We ran HSE06 on Pd2Si3 [P63/mmc] and found that its mean density of states in a window of roughly ±0.2 eV centred on EF is 0.215 states/eV per atom.
We ran r²SCAN+D4 on AlGa₃Ca [I4mm] (pressure: 8 GPa) and found that its mean density of states in a window of roughly ±0.2 eV centred on EF is 0.167 states/eV per atom.
When Mo₃Se₄Te₂ [P3̄m1] is calculated with PBEsol+SOC, the mean density of states in a window of roughly ±0.2 eV centred on EF is 0.338 states/eV per atom.
When ZrTiTe4 [C2/m] (at 1 GPa) is calculated with LAK, the mean density of states in a window of roughly ±0.2 eV centred on EF is 0.304 states/eV per atom.
We ran optB88-vdW on ZrYSb [P4/nmm] and found that its mean density of states in a window of roughly ±0.2 eV centred on EF is 0.937 states/eV per atom.
We ran OFR2 on Al₂CuRu [R3m] and found that its mean density of states in a window of roughly ±0.2 eV centred on EF is 0.522 states/eV per atom.
When TaZrSeTe₃ [P3m1] ((0001) in-plane biaxial strain of +1%, no out-of-plane cell relaxation) is calculated with LDA, the mean density of states in a window of roughly ±0.2 eV centred on EF is 0.532 states/eV per atom.
When Rh3Ir [Pm-3m] (+3% uniaxial strain along [001]) is calculated with HSE06, the mean density of states in a window of roughly ±0.2 eV centred on EF is 0.901 states/eV per atom, the average Fermi velocity is 6.374 10⁵ m/s, the E_strained − E_unstrained is 14.91 meV/atom and the σ (uniaxial, tension positive) is 11.49 GPa.
When NbScC₂ [R3̄m] is calculated with LDA, the mean density of states in a window of roughly ±0.2 eV centred on EF is 0.160 states/eV per atom and the average Fermi velocity is 5.303 10⁵ m/s.
We ran PBEsol on NbRb₄O₄ [C2/m] and found that its mean density of states in a window of roughly ±0.2 eV centred on EF is 0.548 states/eV per atom.
When HfMoSe2Te2 [P-3m1] (on the lattice of HfZrSe2Te2) is calculated with optB88-vdW, the mean density of states in a window of roughly ±0.2 eV centred on EF is 0.420 states/eV per atom.
When ZrVRu2 [P4/mmm] (on the lattice of ZrTaRu2) is calculated with SCAN+rVV10, the mean density of states in a window of roughly ±0.2 eV centred on EF is 0.733 states/eV per atom, the average Fermi velocity is 2.698 10⁵ m/s, the spin polarization around the Fermi energy is 42.86 % and the maximum site-projected spin moment is 0.420 Bohr magnetons.